DFT results

formula	symmetry	case	theory	result
WO3	Pm-3m	N substituting for O, 16.7% N	DFT-PBE	total spin magnetic moment of the cell 1 μ_B; largest atomic spin magnetic moment 0.481 μ_B
TiWAl<sub>6</sub>	C2/m, monoclinic	In replacing Al (next to 8 Al, 2 Ti and 2 W), 1 out of 18	DFT-PBEsol	energy of substitution 1.07 eV